First-principles data

We ran r²SCAN+rVV10 on a free-standing (100) film of 8 cation layers cut from rutile (P42/mnm) TiO2 (bare) (remark: not checked against measurements) and found that its surface stress along the cell's 2.95 Å edge (positive if tensile) is 1.62 N/m, its surface stress perpendicular to the cell's 2.95 Å edge (positive if tensile) is -1.53 N/m and its magnitude of the shear surface stress along the cell's 2.95 Å edge is 0.06 N/m.